First-principles data

Calculations on a surface Hf atom (bonded to 6 O, and to O of the adsorbate; 1.6 Å below the adsorbate-free surface's top heavy atom) beside intact adsorbed SiMe3(OMe) on hydroxylated m-HfO₂(1̄11) with terminal and bridging OH coverages of 2.3 and 2.3 nm⁻² (surface coverage 0.76 nm⁻²) with r2SCAN+rVV10 (remark: at best metastable, as a reacted form is lower) yield a length of the shortest hafnium–oxygen bond of 2.05 Å, a longest Hf–O bond length of 2.21 Å and a distance from surface Hf to the bonded O atom of the adsorbate of 2.32 Å.